First-principles data

low-density a-InGaZnO4 (ρ = 5.53 g/cm³), Ga atom (bonded to 5 O; 2.97 Å from the defect) at interstitial H (charge -1; as a hydroxyl; nearest metals Zn at 2.3 Å, Zn at 2.4 Å, Ga at 3.0 Å, In at 3.0 Å and Zn at 3.0 Å)
functional: LAK on r2SCAN geometries
remark: such values missed their lab check; a learned potential made the glass; metals trap two of the electrons, and in HSE06 such forms are almost never as stable as charge +1; includes a lasting rearrangement of the glass
C_Q(⁷¹Ga): -17.7 MHz